DFT results

PBE+U run on ScMnBO4 (Pmc21) finished: formation energy per atom = -3.04 eV/atom